First-principles data

m-ZrO₂ (110) slab in vacuum (P21/c, 16 cation layers), bare / r2SCAN+rVV10 (remark: this method missed its lab check) / cation layer 1–2 spacing change vs. bulk (layer 1 at surface, avg. of both sides) -16.3 % / cation layer 2–3 spacing change vs. bulk (layer 1 at surface, avg. of both sides) 7.2 % / cation layer 3–4 spacing change vs. bulk (layer 1 at surface, avg. of both sides) -4.4 % / cation layer 4–5 spacing change vs. bulk (layer 1 at surface, avg. of both sides) 1.7 % / cation layer 5–6 spacing change vs. bulk (layer 1 at surface, avg. of both sides) -1.1 % / cation layer 6–7 spacing change vs. bulk (layer 1 at surface, avg. of both sides) 0.4 %
m-Hf₀.₅Zr₀.₅O₂ (1̄01) slab in vacuum (P21/c, 4 cation layers), Hf and Zr in alternate planes, bare / r2SCAN+rVV10 (remark: this method missed its lab check; the film left that phase as it relaxed, and what it became depends on the search) / cation layer 1–2 spacing change vs. bulk (layer 1 at surface, avg. of both sides) -9.3 % / cation layer 2–3 spacing change vs. bulk (layer 1 at surface, avg. of both sides) -16.8 %